Calculations on a Ga atom (bonded to 5 O; 3.63 Å from the defect) at interstitial H (charge +1; as a hydroxyl; nearest metals Ga at 2.3 Å, In at 2.5 Å, In at 2.8 Å, In at 3.1 Å and Zn at 3.2 Å) in a-InGaZnO₄ (cooling rate 3 K/ps) with DFT-r2SCAN (remark: such values missed their lab check; a learned potential made the glass) yield a NQCC C_Q for Ga-71 of -12.4 MHz and an EFG asymmetry parameter η of 0.13.